compound, case, functional, remark, average length of the stretching bonds [angstrom]
Q³ α-cristobalite SiO2(101) surface (4.9 SiOH nm⁻²), "band of the O-H stretch of hydrogen-bonded OH bonded to Mo and Si (one mode per cell) at the reacting site after the step Mo(CO)6 → Mo(CO)5* + CO, computational cell 1.6 nm² in area", GGA-PBEsol, the product may have lower forms, 0.996